IrRu$_{3}$O$_{8}$ (space group Cmmm); GGA-PBE; cell parameter a 6.399 Å; b lattice parameter 6.399 Å; lattice parameter c 6.285 Å